First-principles data

- V3PdCu (I4mm): GGA-PBEsol cell volume per atom 13 Å3/atom
- rhombohedral CsIBr6 (R-3m, no. 166), fixed CsICl6 cell: HSE06 calculated E_gap 1.6 eV
- Cs5K3S2Se2 (Cm), -1.2% uniaxial strain along [100]: GGA-PBEsol (remark: without LO-TO splitting) highest Γ-point phonon frequency 173 cm-1
- orthorhombic Li2AgCl3 (Immm, no. 71): GGA-PBEsol formation energy -1.3 eV per atom
- orthorhombic LuAl2GaN4 (Pmm2, no. 25): GGA-PBEsol cell volume per atom 12 Å3/atom
- orthorhombic ordered Sc0.5In0.5N (Pmmn, no. 59): GGA-PBEsol formation energy -0.9 eV per atom
- trigonal Hf3TaAl2 (P-3m1, no. 164): HSEsol calculated E_gap 0.0 eV
- orthorhombic ordered Cd0.25Zn0.75S (Amm2, no. 38), +0.8% biaxial strain parallel to (001): r²SCAN lowest ω_opt(Γ) (< 0 if imaginary) 52.70 cm-1, average ε∞ 5.475, long-wavelength refractive index n∞ averaged over polarisation directions 2.340